DFT results

compound; method; remark; result
Sb substituting for Se in free-standing monolayer 1T-SnSe₂; HSE06; "depends on the cell's size; a lower bound, as the guest's own compounds aren't counted; not checked against measurements"; "zero-charge defect formation energy, tin-rich growth conditions, solid Sb as reference phase 1.02 eV; zero-charge defect formation energy, selenium-rich growth conditions, solid Sb as reference phase 1.62 eV"
isolated F adatom on a freestanding 2H-phase MoS₂ monolayer biaxially stretched by 4%; HSE06; "depends on the cell's size; not checked against measurements"; formation energy of the neutral defect relative to gas-phase F₂ -0.40 eV
paired Nb_W and Cl_S substitutionals at adjacent sites in free-standing monolayer 2H-WS₂; rev-vdW-DF2; "a lower bound, as the guest's own compounds aren't counted; not checked against measurements"; "E_form (neutral, W-rich, Nb ref. bcc Nb, Cl ref. Cl₂ gas) -2.16 eV; E_form (neutral, S-rich, Nb ref. bcc Nb, Cl ref. Cl₂ gas) -3.41 eV"
Zr on B's site in free-standing monolayer h-BN; rev-vdW-DF2; "depends on the cell's size; not checked against measurements"; formation energy in the neutral charge state with hcp Zr and α-B as references 4.15 eV